DFT results

Formula & Symmetry & Theory & Remark & Result & expt. \\
\hline
monoclinic ZnCrO(PO₄) & C2/c & r²SCAN+U and HSE06 & - & high-frequency dielectric constant ε∞ 3.39; refractive index (RI) 1.84; birefringence δ 0.145; normal-incidence reflectivity from ε∞ 0.088; clamped-ion polarisability 9.53 Å³ per formula unit; maximum polar-mode LO frequency ωLO 1153 cm-1 & - \\
Co2B2O5 & P-1 & HSE06 hybrid DFT & - & high-frequency dielectric constant ε∞ 3.26; refractive index (RI) 1.80; birefringence δ 0.101; normal-incidence reflectivity from ε∞ 0.082; clamped-ion polarisability 8.98 Å³ per formula unit & refractive index 1.82 (at 589 nm, least principal value) \\
hexagonal Y₃CuSiSe₇ & P6₃ & HSE06 hybrid DFT & - & high-frequency dielectric constant ε∞ 7.56; refractive index (RI) 2.75; birefringence δ 0.047; normal-incidence reflectivity from ε∞ 0.218; clamped-ion polarisability 45.5 Å³ per formula unit & - \\
monoclinic Cr₂Te₄O₁₁ & P2₁/c & r²SCAN+U and HSE06 & has imaginary modes & high-frequency dielectric constant ε∞ 4.10; refractive index (RI) 2.03; birefringence δ 0.088; normal-incidence reflectivity from ε∞ 0.115; clamped-ion polarisability 31.3 Å³ per formula unit; maximum polar-mode LO frequency ωLO 846 cm-1 & - \\
cubic Li₉NS₃ & Pm3̄m & r2SCAN meta-GGA & - & high-frequency dielectric constant ε∞ 4.10; vibrational part of the static dielectric constant 7.16; refractive index (RI) 2.03; birefringence δ 0.000; normal-incidence reflectivity from ε∞ 0.115; clamped-ion polarisability 20.0 Å³ per formula unit & - \\
orthorhombic HgSO₄ (mercury(II) sulfate) & Pmn2₁ & HSE06 hybrid DFT & - & high-frequency dielectric constant ε∞ 3.29; refractive index (RI) 1.81; birefringence δ 0.095; normal-incidence reflectivity from ε∞ 0.084; clamped-ion polarisability 7.97 Å³ per formula unit & refractive index 1.81 (at 589 nm, middle principal value) \\
AgBiF4 & P4/mmm & HSE06 hybrid DFT & - & high-frequency dielectric constant ε∞ 2.96; refractive index (RI) 1.72; birefringence δ 0.060; normal-incidence reflectivity from ε∞ 0.070; clamped-ion polarisability 8.59 Å³ per formula unit & - \\
tetragonal CsMnBi & P4/nmm & HSE06 hybrid DFT & - & high-frequency dielectric constant ε∞ 8.20; refractive index (RI) 2.86; birefringence δ 0.561; normal-incidence reflectivity from ε∞ 0.233; clamped-ion polarisability 17.8 Å³ per formula unit & - \\
cubic Li₆O(PO₄)Cl & F4̄3m & HSE06 hybrid DFT & - & high-frequency dielectric constant ε∞ 2.55; refractive index (RI) 1.60; birefringence δ 0.000; normal-incidence reflectivity from ε∞ 0.053; clamped-ion polarisability 11.3 Å³ per formula unit & - \\
tetragonal CuMg₂F₆ & P4₂/mnm & HSE06 hybrid DFT & - & high-frequency dielectric constant ε∞ 2.10; refractive index (RI) 1.45; birefringence δ 0.009; normal-incidence reflectivity from ε∞ 0.034; clamped-ion polarisability 6.30 Å³ per formula unit & - \\
monoclinic PdSiSe₃ & C2/m & r²SCAN and r²SCAN+rVV10 & - & high-frequency dielectric constant ε∞ 8.01; vibrational part of the static dielectric constant 0.87; refractive index (RI) 2.83; birefringence δ 0.835; normal-incidence reflectivity from ε∞ 0.228; clamped-ion polarisability 20.0 Å³ per formula unit & - \\
hexagonal BaAgP & P6₃/mmc & HSE06 hybrid DFT & - & high-frequency dielectric constant ε∞ 9.74; refractive index (RI) 3.12; birefringence δ 0.556; normal-incidence reflectivity from ε∞ 0.265; clamped-ion polarisability 13.7 Å³ per formula unit & - \\
tetragonal UGeO₄ & I4₁/a & HSE06 hybrid DFT & - & high-frequency dielectric constant ε∞ 4.39; refractive index (RI) 2.09; birefringence δ 0.062; normal-incidence reflectivity from ε∞ 0.125; clamped-ion polarisability 9.30 Å³ per formula unit & - \\
MgNbRuIn & F-43m & r2SCAN meta-GGA & - & high-frequency dielectric constant ε∞ 27.4; vibrational part of the static dielectric constant 26.0; refractive index (RI) 5.24; birefringence δ 0.000; normal-incidence reflectivity from ε∞ 0.462; clamped-ion polarisability 14.4 Å³ per formula unit & - \\
monoclinic Na₂HPO₃ (disodium phosphonate) & P2₁/c & HSE06 hybrid DFT & - & high-frequency dielectric constant ε∞ 2.29; refractive index (RI) 1.51; birefringence δ 0.003; normal-incidence reflectivity from ε∞ 0.042; clamped-ion polarisability 5.99 Å³ per formula unit & - \\
CuAlF6 & R-3 & HSE06 hybrid DFT & - & high-frequency dielectric constant ε∞ 2.74; refractive index (RI) 1.66; birefringence δ 0.029; normal-incidence reflectivity from ε∞ 0.061; clamped-ion polarisability 7.45 Å³ per formula unit & - \\
orthorhombic ZnGaON & Pmc2₁ & HSE06 hybrid DFT & - & high-frequency dielectric constant ε∞ 4.49; refractive index (RI) 2.12; birefringence δ 0.024; normal-incidence reflectivity from ε∞ 0.129; clamped-ion polarisability 5.98 Å³ per formula unit & - \\
rhombohedral ZnGeF₆ (zinc fluorogermanate) & R3̄ & r2SCAN meta-GGA & - & high-frequency dielectric constant ε∞ 2.23; vibrational part of the static dielectric constant 3.74; refractive index (RI) 1.49; birefringence δ 0.010; normal-incidence reflectivity from ε∞ 0.039; clamped-ion polarisability 6.55 Å³ per formula unit & - \\
MnV4Se8 & F-43m & HSE06 hybrid DFT & - & high-frequency dielectric constant ε∞ 14.7; refractive index (RI) 3.83; birefringence δ 0.000; normal-incidence reflectivity from ε∞ 0.343; clamped-ion polarisability 54.0 Å³ per formula unit & - \\
TaVO5 & P4/n & r2SCAN meta-GGA & - & high-frequency dielectric constant ε∞ 4.97; vibrational part of the static dielectric constant 17.7; refractive index (RI) 2.23; birefringence δ 0.237; normal-incidence reflectivity from ε∞ 0.145; clamped-ion polarisability 12.4 Å³ per formula unit & - \\
monoclinic CaCoF₅ & C2/c & r²SCAN+U and HSE06 & - & high-frequency dielectric constant ε∞ 2.26; vibrational part of the static dielectric constant 4.60; refractive index (RI) 1.50; birefringence δ 0.059; normal-incidence reflectivity from ε∞ 0.040; clamped-ion polarisability 7.03 Å³ per formula unit & - \\
Na2NiInF7 & Pnma & HSE06 hybrid DFT & - & high-frequency dielectric constant ε∞ 2.09; refractive index (RI) 1.45; birefringence δ 0.014; normal-incidence reflectivity from ε∞ 0.033; clamped-ion polarisability 8.89 Å³ per formula unit & - \\
monoclinic ZnMnGa₄S₈ & C2 & r²SCAN and HSE06 & - & high-frequency dielectric constant ε∞ 5.21; vibrational part of the static dielectric constant 3.03; refractive index (RI) 2.28; birefringence δ 0.018; normal-incidence reflectivity from ε∞ 0.153; clamped-ion polarisability 41.8 Å³ per formula unit & - \\
tetragonal Na₅Tm₄Si₄O₁₆F & I4̄ & r2SCAN meta-GGA & - & high-frequency dielectric constant ε∞ 2.95; vibrational part of the static dielectric constant 8.39; refractive index (RI) 1.72; birefringence δ 0.014; normal-incidence reflectivity from ε∞ 0.070; clamped-ion polarisability 32.7 Å³ per formula unit & - \\
MgC2 & P42/mnm & HSE06 hybrid DFT & - & high-frequency dielectric constant ε∞ 3.83; refractive index (RI) 1.96; birefringence δ 0.146; normal-incidence reflectivity from ε∞ 0.105; clamped-ion polarisability 4.43 Å³ per formula unit & - \\
fluorite neptunia & - & HSE06 hybrid DFT & - & high-frequency dielectric constant ε∞ 5.10; refractive index (RI) 2.26; birefringence δ 0.000; normal-incidence reflectivity from ε∞ 0.149; clamped-ion polarisability 5.52 Å³ per formula unit & - \\
α-caesium chloride & Pm3̄m & HSE06 hybrid DFT & - & high-frequency dielectric constant ε∞ 2.74; refractive index (RI) 1.66; birefringence δ 0.000; normal-incidence reflectivity from ε∞ 0.061; clamped-ion polarisability 5.98 Å³ per formula unit & electronic permittivity 2.6 (CsCl type, infrared reflectivity oscillator fit), refractive index 1.642 (at 589 nm, coordination number 8) \\
orthorhombic BaVOF₄ & Fdd2 & HSE06 hybrid DFT & - & high-frequency dielectric constant ε∞ 2.55; refractive index (RI) 1.60; birefringence δ 0.023; normal-incidence reflectivity from ε∞ 0.053; clamped-ion polarisability 8.16 Å³ per formula unit & - \\
rhombohedral KAsF₆ (potassium hexafluoroarsenate(V)) & R3̄m & r2SCAN meta-GGA & has imaginary modes & high-frequency dielectric constant ε∞ 1.95; refractive index (RI) 1.40; birefringence δ 0.013; normal-incidence reflectivity from ε∞ 0.027; clamped-ion polarisability 6.44 Å³ per formula unit; maximum polar-mode LO frequency ωLO 734 cm-1 & - \\
tetragonal Nd₄Ni₃O₈ & I4/mmm & r²SCAN+U and PBEsol+U & - & high-frequency dielectric constant ε∞ 7.18; vibrational part of the static dielectric constant 18.5; refractive index (RI) 2.68; birefringence δ 0.559; normal-incidence reflectivity from ε∞ 0.208; clamped-ion polarisability 31.9 Å³ per formula unit & - \\
triclinic C₂₀H₁₈F₄N₂NiO₆ & P1̄ & r²SCAN+rVV10 and HSE06 & - & high-frequency dielectric constant ε∞ 2.53; vibrational part of the static dielectric constant 0.77; refractive index (RI) 1.59; birefringence δ 0.220; normal-incidence reflectivity from ε∞ 0.052; clamped-ion polarisability 40.4 Å³ per formula unit & - \\
macedonite (lead(II) titanate) & - & HSE06 hybrid DFT & - & high-frequency dielectric constant ε∞ 5.51; refractive index (RI) 2.35; birefringence δ 0.031; normal-incidence reflectivity from ε∞ 0.162; clamped-ion polarisability 9.49 Å³ per formula unit & electronic permittivity 7 (300 K), refractive index 2.75 (tetragonal, at 589 nm) \\